DFT results

| formula | space group | case | theory | remark | result |
|---|---|---|---|---|---|
| LiGdO2 | Pnma | - | DFT (PBEsol) | - | magnetic moment per atom 1.8 μ_B/atom |
| Nb3B2 | P4/mbm | Sc-on-Nb substitution (Sc_Nb) (6-fold site), on 1 of 18 sublattice sites | r2SCAN meta-GGA | - | substitutional energy 1.1 eV |
| CdSn2I6 | C2/m | - | r²SCAN+D3(BJ) | - | volume per atom 40 A^3/atom |
| CaGeO3 perovskite | Pnma | Bi substituting for Ge, 1 in 8 | r2SCAN meta-GGA | - | net spin magnetization integrated over the cell 1 μB; maximum site-projected spin moment 0.162 μB |
| HgZn2S2Se (11-20) | P3m1 | 9.9 Å thin film | HISS+SOC | - | ionization potential 6.6 eV |
| TiRuO3 | R-3 | neutral Ti-on-Ru antisite defect (Ti_Ru), vs. pure elements, 40 atoms/cell | OFR2 | doubtful: it includes the strain energy of another functional's geometry | formation energy -5.4 eV |
| La2RuRhGe4 | Pm | - | LAK | - | density of electronic states g(E) within roughly 0.4 eV on either side of the Fermi level 0.362 states/eV per atom |
| Zr2FeIn | P4/mmm | - | MACE-MPA-0 (machine-learned potential) | - | volume per atom 19 A^3/atom |
| NiCuF6 | R-3 | (11-20) surface, 7.3 Å film | r2SCAN meta-GGA | doubtful | maximum site-projected spin moment 2.027 μB |
| SnGe4Si (010) | Cm | H-capped slab of thickness 8.2 Å | r2SCAN meta-GGA | - | ionization potential 4.6 eV |
| ZrTeS4 | C2/m | two-dimensional crystal, 1L | rVV10 | - | CBM depth below vacuum 5.0 eV |
| V4Mo3 (0001) | R-3m | 6.2 Å thin film | DFT (PBEsol) | - | surface formation energy 3.4 J m⁻² |
| beta′-MoO3 | P21/c | Lu substituting for Mo (site 1 of 2), 1 in 8 | r2SCAN meta-GGA | - | unit cell dimension a 7.842 Å; unit-cell parameter b 7.514 Å; cell parameter along the c axis 11.16 Å; ⟨d_NN⟩ (dopant site, 4-fold coordination) 2.150 Å; relative change in volume per atom 6.148 % |
| SrAg2Al2 | Cmme | Cd-on-Al substitution (Cd_Al) (4-fold site), on 1 of 12 sublattice sites | r2SCAN meta-GGA | - | substitutional energy 0.1 eV |
| AsNbO4 | P-1 | two-dimensional crystal, 1L | HSE06+D3 | - | ionization potential 7.3 eV |
| Hf6GaBi2 | P-62m | (10-10) surface, 19.7 Å film | DFT-LDA | - | work function φ 4.1 eV |
| vacancy-ordered double perovskite K2RuBr6 | - | neutral K self-interstitial (K_i), 36 atoms per supercell | SCAN+rVV10 | - | density of electronic states g(E) within roughly 0.4 eV on either side of the Fermi level 0.334 states/eV per atom; spin polarisation of the electronic states near the Fermi level -97.70 %; net spin magnetization integrated over the cell 7 μB; maximum site-projected spin moment 1.348 μB |
| SnPt3S8 | - | neutral Sn-on-Pt antisite defect (Sn_Pt) (site 1 of 2) in a sheet, 36 atoms per supercell | r2SCAN meta-GGA | - | CBM depth below vacuum 4.7 eV |
| VMoC (11-20) | P3m1 | 7.4 Å thin film | r²SCAN+SOC | - | density of electronic states g(E) within roughly 0.2 eV on either side of the Fermi level 0.823 states/eV per atom |
| Ga4Al2N5P | Cm | neutral Ga vacancy (site 1 of 4), 36-atom cell, from the pure elements | r²SCAN+D4 | doubtful: it includes the strain energy of another functional's geometry | formation energy 6.0 eV |
| ScPt9Sn2 | P4/mmm | Ge-on-Sn substitution (Ge_Sn), on 1 of 4 sublattice sites | HSE06 hybrid DFT | doubtful: it includes the strain energy of another functional's geometry | substitutional energy 0.7 eV |
| CaPd2P2 | P2/m | Ta-on-Ca substitution (Ta_Ca), on 1 of 6 sublattice sites | HSE06 hybrid DFT | - | density of electronic states g(E) within roughly 0.4 eV on either side of the Fermi level 0.295 states/eV per atom |
| YZrCo2 (110) | P4/mmm | 6.8 Å thin film | DFT-LDA | - | work function φ 3.9 eV |
| Sc2Pd2Ag (100) | P4/mbm | 14.7 Å thin film | r2SCAN meta-GGA | doubtful | density of electronic states g(E) within roughly 0.2 eV on either side of the Fermi level 0.734 states/eV per atom |